Formula  Symmetry  Functional  Rh–O nearest-neighbor distance [Å]  Pu–O nearest-neighbor distance [Å]  Mg–O nearest-neighbor distance [Å]
PuRhMgO6  No. 163  r2SCAN  2.01  2.03  2.11